Calculated properties

Compound, System, Method, Remark, Result
the reaction IrH(PF3)3* → IrH(PF3)2* + PF3* on Al/Ir-terminated IrAl(110), -, harmonic transition-state theory on optB88-vdW//rev-vdW-DF2, "the same calculation in rev-vdW-DF2 missed its lab check on barriers; the barrier may be too low, as DFT didn't follow the whole path", log10 of the forward rate constant in s⁻¹ at 200 °C 5.9; log10 of the forward rate constant in s⁻¹ at 300 °C 7.3; log10 of the forward rate constant in s⁻¹ at 400 °C 8.2; log10 of the reverse reaction rate per site in s⁻¹ at unit coverages and 300 °C 0.3
Pb substituting for W in free-standing monolayer 2H-WS₂, -, rev-vdW-DF2, the same atoms are lower as another defect; such values missed their lab check, (+1/0) thermodynamic transition level above the valence band edge 0.02 eV; (+1/0) thermodynamic transition level below the conduction band edge 1.84 eV; (+1/0) charge transition level relative to the vacuum level -5.91 eV; (0/-1) thermodynamic transition level above the valence band edge 0.96 eV; (0/-1) thermodynamic transition level below the conduction band edge 0.91 eV; (0/-1) charge transition level relative to the vacuum level -4.97 eV
"near-interface V_O, monoclinic HfO₂(001) on amorphous SiO₂", "3.4 Å into the monoclinic HfO2 from interface 1, at a site bonded to 3 Hf", HISS, one site in one model; a metastable level in HSE06; a nearby site is lower; a lower state of another sort isn't counted; the same calculation in HSE06 missed its lab check, +1/0 transition energy with respect to the valence-band top of monoclinic HfO₂ 4.70 eV
a free-standing (111) film of 5 cation layers cut from cubic P-43m ZrO2, with 2 × (O replaced by 2 F) on each face per 45 Å² cell, r²SCAN+rVV10, "not checked against measurements; the film left that phase as it relaxed, and what it became depends on the search", "surface excess energy per unit area, averaged over the top and bottom surfaces and referenced to the crystal and free HF and H₂O at 0 K -0.255 J/m²; relative energy ΔE with the bulk m-phase (P21/c) and isolated HF and H₂O at 0 K as reference states 16.6 meV per cation; vacuum-level difference ΔE_vac between the two sides (absolute value) 0.00 eV"